DFT results

With r2SCAN meta-GGA, we obtain for cubic H6NaOsSc (space group F-43m) (under 8 GPa) (remark: without LO-TO splitting) an ω_max(Γ) of 2096 cm-1.

With PET-OMAD-S (machine-learned potential), we obtain for orthorhombic AsGa3NP (space group Imm2) (remark: without LO-TO splitting) an ω_max(Γ) of 455 cm-1.